Simulation summary

According to r²SCAN+rVV10, RP Sr3Ti2O7 ((001) film clamped to the lattice of SrRuO3, space group I4/mmm, the ideal Ruddlesden-Popper cell's axes a ≤ b) (remark: this method missed its lab check; r2SCAN+rVV10 missed a lab check of how strain shifts anatase's soft mode) has a relative weight of the soft mode in the phonon part of the permittivity (E ∥ a) of 0.79 and a b-axis soft-mode contribution normalized to the b-axis ionic dielectric constant of 0.79.